Crystal; Theory; Remark; Decadic logarithm of the forward rate coefficient in s⁻¹ at 200 °C; Decadic logarithm of the forward rate coefficient in s⁻¹ at 300 °C; Decadic logarithm of the forward rate coefficient in s⁻¹ at 400 °C
reaction Ni(cyclo[CCHCHCHCH])(Cp)* → Ni(Cp)* + cyclo[CCHCHCHCH]* on Ni/Si-terminated NiSi(010) (axes b < a < c); harmonic transition-state theory on RPBE//rev-vdW-DF2; "an adsorbate's ring lies on the surface, and has nearly left its metal; the surface itself rearranges; the barrier may be far too high, as the path may not begin at the reactant's lowest pose; may include a sideways shift of the top layer, which this method favours"; 9.2; 9.9; 10.5